Computed values

[PBEsol] monoclinic Al1 Ca1 Ni3 Zn1 [P2/m], -1.5% [100] uniaxial strain: DOS within ~0.2 eV of EF = 0.562 states/eV per atom, E_strain = 1.484 meV atom⁻¹, uniaxial stress (+ tensile, − compressive) = -2.195 GPa